DFT results

compound; symmetry; system; theory; remark; result
Ir; Fm-3m; decohesion at a (100) layer of interstitial hydrogen atoms, 27.08 H atoms/nm² (2 per primitive in-plane cell), charge-neutral supercell, cleaved between atomic layers 1.92 Å apart; RPBE on rescaled r²SCAN geometries; the guests by themselves already part the crystal; "relaxed ΔW_sep per H atom (bulk-to-surface E_seg, negative if embrittling) -1.29 eV; relative change in relaxed W_sep vs. the pure crystal -102.3 %"
HfO2; P21/c; cleavage through a sheet of interstitial H in the (-111) plane, baddeleyite structure, axes a < b < c, β = 100°, 4.57 H per nm² or 2 per primitive cell of the plane, neutral cell, cut between atomic planes 0.67 Å apart, with O outermost on both sides; r²SCAN+rVV10 on r²SCAN geometries; not checked against measurements; "relaxed ΔW_sep per H atom (bulk-to-surface E_seg, negative if embrittling) -0.91 eV; relative change in relaxed W_sep vs. the pure crystal -22.0 %; ideal work of separation to form two relaxed surfaces 2.36 J/m2"